Si in Fd-3m, cubic, ordered alloy with germanium at a site fraction x = 1/32 on the silicon sublattice, neutral Si31Ge cell of symmetry I-43m, in tension along [111], other stresses relaxed / r2SCAN / energy relative to the unstrained structure at 1% tensile strain: 1.2 meV atom⁻¹ / energy relative to the unstrained structure at 2.5% tensile strain: 7.4 meV atom⁻¹ / energy relative to the unstrained structure at 5% tensile strain: 28.8 meV atom⁻¹ / energy relative to the unstrained structure at 7.5% tensile strain: 62.7 meV atom⁻¹ / energy relative to the unstrained structure at 10% tensile strain: 107.4 meV atom⁻¹ / energy relative to the unstrained structure at 12.5% tensile strain: 160.9 meV atom⁻¹
AlN in P63mc, ordered alloy with Ga on 1 of 4 Al sites, wurtzite structure, neutral Al3GaN4 cell of symmetry P3m1, Ga fills whole (0001) planes, in tension along [0001], other stresses relaxed / r2SCAN / energy relative to the unstrained structure at 15% tensile strain: 238.3 meV atom⁻¹ / energy relative to the unstrained structure at 16.2% tensile strain: 270.8 meV atom⁻¹ / energy relative to the unstrained structure at 17.5% tensile strain: 302.5 meV atom⁻¹
GaN in P63mc, hexagonal, wurtzite structure, in tension along [0001], other stresses relaxed / r2SCAN / energy relative to the unstrained structure at 1% tensile strain: 1.2 meV atom⁻¹ / energy relative to the unstrained structure at 2.5% tensile strain: 7.9 meV atom⁻¹ / energy relative to the unstrained structure at 5% tensile strain: 31.3 meV atom⁻¹ / energy relative to the unstrained structure at 7.5% tensile strain: 68.3 meV atom⁻¹ / energy relative to the unstrained structure at 10% tensile strain: 116.9 meV atom⁻¹ / energy relative to the unstrained structure at 12.5% tensile strain: 173.4 meV atom⁻¹